We ran HSE06 on a Ga atom (bonded to 3 N at 1.95 to 1.97 Å; 1.9 Å from the defect's centre; 3.5 Å into the Al0.25Ga0.75N from the interface at the Ga face (0001) of Al0.25Ga0.75N) at an N vacancy (charge +1; 4.0 Å into the Al0.25Ga0.75N from the interface at the Ga face (0001) of Al0.25Ga0.75N) in a stack of Al2O3/Al0.25Ga0.75N(0001) (remark: one small model of the interface; the glass has partly ordered) and found that its IAO partial charge on Ga in the ground state is 0.61 e.